orthorhombic Ba3Sr4Sn4 [Immm] by r2SCAN shifted to the HSE06 gap => static refractive index n(0) 3.68, optical dielectric constant 13.5, refractive index at a wavelength of 589 nm 4.47, optical birefringence (λ → ∞) 0.361, birefringence at a wavelength of 589 nm 1.326, lowest photon energy with direct absorption coefficient α_dir ≥ 1 μm⁻¹ 0.55 eV
trigonal Ba6N3IBr2 [P-3m1] by r2SCAN+rVV10 => effective mass of holes in the a–b plane 1.8 m_0, hole effective mass along the c axis 3.4 m_0
orthorhombic Sr4Cu3Ga [Pmm2] by r2SCAN => volume-normalized absorption cross section of a small nanosphere in water (400–700 nm) 39 μm²/μm³, volume-normalized absorption cross section of a small nanosphere in water (700–1350 nm) 7.4 μm²/μm³
trigonal KAcCr2O8 [P-3m1] by r2SCAN shifted to the HSE06 gap => lowest photon energy with direct absorption coefficient α_dir ≥ 1 μm⁻¹ 4.29 eV, computed absorption onset energy minus bandgap 0.01 eV, lowest photon energy with direct absorption coefficient α_dir ≥ 10 μm⁻¹ 4.37 eV, linear absorption coefficient (direct transitions, 589 nm) 0.00 per μm, limiting efficiency of a 0.5-micrometre-thick solar cell based on the direct absorption spectrum 0.0 %
Zr2RuAg [P4/mmm] by r2SCAN => ΔH_f -0.3 eV per atom
hexagonal Ta2InB [P6_3/mmc] by r2SCAN => plasma frequency ω_p 3.52 eV, rms band velocity at the Fermi level 5.79 ×10⁵ m/s, resistivity–mean free path product (ρλ) 24.7 ×10⁻¹⁶ Ω m², smallest principal plasma frequency 3.50 eV, ω_p,max 3.56 eV, product of resistivity and electron mean free path along the most favourable axis 24.6 ×10⁻¹⁶ Ω m²
Ti4GaSnN2 [P-6m2] by r2SCAN => ΔH_f -1.2 eV per atom
Mg3Ga4Al4 [Immm] by r2SCAN => hyperbolic bandwidth 0.00 eV, mean imaginary dielectric constant ε₂ due to interband transitions at wavelengths of 800 to 2500 nm 66
hexagonal NbPtZn [P6_3/mmc] by r2SCAN => volume-normalized absorption cross section of a small nanosphere in water (400–700 nm) 10 μm²/μm³, volume-normalized absorption cross section of a small nanosphere in water (700–1350 nm) 2.8 μm²/μm³
triclinic Ta2Te3S [P-1] by r2SCAN+rVV10 => stiffness matrix element C45 -0.3 GPa, stiffness matrix element C46 2.2 GPa, stiffness matrix element C56 -5.5 GPa
Sc2IrPd3Si4 [P-4m2] by r2SCAN => DOS(E_F) 0.38 per eV per atom
rhombohedral RhSiTe3 [R-3] by r2SCAN+rVV10 => Bader volume averaged over Rh sites 17.7 Å^3, Bader volume averaged over Si sites 17.3 Å^3, Bader volume averaged over Te sites 32.4 Å^3
tetragonal Y5Ir4Au [P4/mmm] by r2SCAN => Bader volume averaged over Y sites 14.0 Å^3, Bader volume averaged over Ir sites 26.8 Å^3, Bader volume averaged over Au sites 28.3 Å^3
hexagonal ZrPdZn [P6_3/mmc] by r2SCAN => ΔH_f -0.6 eV per atom
triclinic C10H14N3O8P [P-1] by r2SCAN+rVV10 => avg. Bader charge (C) -0.04 e, avg. Bader charge (H) 0.15 e, avg. Bader charge (P) 2.75 e, avg. Bader charge (O) -0.67 e, avg. Bader charge (N) 0.33 e
PbSb2O6-type CaSb2O6 by r2SCAN => effective mass of electrons in the (001) plane 0.38 m_0, effective electron mass in the c direction 0.56 m_0
tetragonal LaNiAgSi2 [P4/nmm] by r2SCAN => plasma frequency ω_p 4.50 eV, rms band velocity at the Fermi level 6.47 ×10⁵ m/s, resistivity–mean free path product (ρλ) 16.2 ×10⁻¹⁶ Ω m², smallest principal plasma frequency 2.84 eV, ω_p,max 5.13 eV, product of resistivity and electron mean free path along the most favourable axis 12.5 ×10⁻¹⁶ Ω m²
monoclinic YAg(CO3)2 [C2/c] by HSE06 => computed min. direct gap 4.97 eV, bandgap calculated with spin–orbit coupling (SOC) 4.92 eV
Sb2SeS2 [R-3m] by r2SCAN+rVV10 shifted to the HSE06 gap => computed absorption onset energy minus bandgap 0.35 eV, lowest photon energy with direct absorption coefficient α_dir ≥ 10 μm⁻¹ 1.60 eV, linear absorption coefficient (direct transitions, 589 nm) 40 per μm, limiting efficiency of a 0.5-micrometre-thick solar cell based on the direct absorption spectrum 23.0 %
Cu2Nb3Se6 [Cmc21] by HSE06 => computed E_g 0.0 eV
C8H12O6P2 [P21/c] by r2SCAN+rVV10 => electron effective mass m_n* (density of states) 4.8 m_0, N_c at 300 K 2.6e+20 per cm³, energy separation between the two lowest conduction bands 0.00 eV, hole effective mass m_p* 17 m_0, m_dh* 21 m_0, effective density of states at the valence band edge at 300 K 2.5e+21 per cm³
orthorhombic La2GeSi [Amm2] by r2SCAN => ε_1 at 633 nm 5.7, imaginary part of the relative permittivity at 633 nm 16
monoclinic SiO2 [P2_1/c] by r2SCAN => Si 3p orbital occupancy per atom 0.9, VBM-referenced center of mass of the occupied Si 3p partial DOS -4.49 eV, O 2p orbital occupancy per atom 5.2, VBM-referenced center of mass of the occupied O 2p partial DOS -2.61 eV
orthorhombic Ti4N3 [Cmmm] by r2SCAN => avg. Bader charge (Ti) 1.42 e, avg. Bader charge (N) -1.90 e
cubic K2CaPuO6 [Fm-3m] by r2SCAN => frequency of the uppermost O NQR line 0.926 MHz
verneite (Na2Ca3Al2F14) by HSE06 => computed E_g 9.6 eV
trigonal Hf4Sn2CN [P-3m1] by r2SCAN => interband contribution to ε_2 at 0.5 eV 53, interband contribution to ε_2 at 0.75 eV 32, interband contribution to ε_2 at 1 eV 30, interband contribution to ε_2 at 1.25 eV 24, interband contribution to ε_2 at 1.5 eV 18, interband contribution to ε_2 at 2 eV 16
monoclinic Zr2CoRhBi2 [Pm] by r2SCAN shifted to the HSE06 gap => computed absorption onset energy minus bandgap 0.70 eV, lowest photon energy with direct absorption coefficient α_dir ≥ 10 μm⁻¹ 1.95 eV, linear absorption coefficient (direct transitions, 589 nm) 16 per μm, limiting efficiency of a 0.5-micrometre-thick solar cell based on the direct absorption spectrum 15.4 %
orthorhombic LaMn2C2 [Fddd] by r2SCAN => V_zz at the La nucleus 4.61 ×10²¹ V/m², EFG asymmetry parameter η at the La site 0.04, La quadrupolar coupling magnitude 22.9 MHz, frequency of the uppermost La NQR line 4.92 MHz, V_zz at the Mn nucleus 4.32 ×10²¹ V/m², EFG asymmetry parameter η at the Mn site 0.06
TlGaBr3 [P21/c] by r2SCAN+rVV10 => Br 4p orbital occupancy per atom 5.3, VBM-referenced center of mass of the occupied Br 4p partial DOS -2.05 eV
Bi5Sb3 [Cm] by HSE06 => computed E_g 0.0 eV
InHF [C2/m] by r2SCAN+rVV10 => V_zz at the In nucleus -6.88 ×10²¹ V/m², EFG asymmetry parameter η at the In site 0.75, In quadrupolar coupling magnitude 128 MHz, frequency of the uppermost In NQR line 20.4 MHz, V_zz at the H nucleus 3.09 ×10²¹ V/m², EFG asymmetry parameter η at the H site 0.00